{"compound": "ZrTiSn₂S₈", "system": "two-dimensional (2D) nanosheet", "method": "PBE", "hole mass (harmonic mean over directions) [m_e]": 0.667}
{"compound": "MgZn₂O₃", "space_group": "Imm2", "system": "at 20 GPa", "method": "r2SCAN", "hole mass (harmonic mean over directions) [m_e]": 0.841}
{"compound": "In₂GaAl₂N₅", "space_group": "R3m", "method": "PBE+D3(BJ)", "hole mass (harmonic mean over directions) [m_e]": 0.471}
{"compound": "MgZnO2", "space_group": "R-3m", "system": "+2% biaxial strain in the (0001) plane", "method": "PBE", "remark": "doubtful", "hole mass (harmonic mean over directions) [m_e]": 1.504}